PBEsol on HSE06 geometries gives a defect pair of substitutional Ga on the Zr site and substitutional Cl on the O site (GaZr–ClO) in baddeleyite (ZrO2) (charge +1, spin 1/2, on the O site with 3 Zr at a mean 2.09 Å, about C1 symmetry, nucleus: Zr with 7 O at 2.06 to 2.37 Å, 2.11 Å from the atom with the most spin) (remark: this charge is never the stable one; the isotropic part is numerically unsure by about 3 MHz; the isotropic part lacks core polarization) a ⁹¹Zr isotropic hyperfine coupling constant of 7.63 MHz.
DD-PBE0 on HSE06 geometries gives a defect pair of a vacancy on the O sublattice and substitutional N on the O site (VO–NO) in zircon (ZrSiO4) (charge 0, spin 1/2, about Cs symmetry, nucleus: Zr with 1 N at 2.11 Å and 7 O at 2.14 to 2.34 Å, 3.55 Å from the atom with the most spin) (remark: this charge is never the stable one; the isotropic part is numerically unsure by about 3 MHz; the isotropic part lacks core polarization) a ⁹¹Zr isotropic hyperfine coupling constant of -39.7 MHz.
DD-PBE0 on HSE06 geometries gives a defect pair of interstitial O and substitutional W on the Hf site (O_i–W_Hf) in ZrHfO4 [Pc] (polar orthorhombic phase, Hf and Zr in alternate (001) planes, charge -1, spin 1/2, about C1 symmetry, nucleus: Zr with 7 O at 2.05 to 2.28 Å, 3.48 Å from the atom with the most spin) (remark: hardly checked against measurements for such a metal; the isotropic part is numerically unsure by about 3 MHz; the isotropic part lacks core polarization) a ⁹¹Zr isotropic hyperfine coupling constant of -13.2 MHz.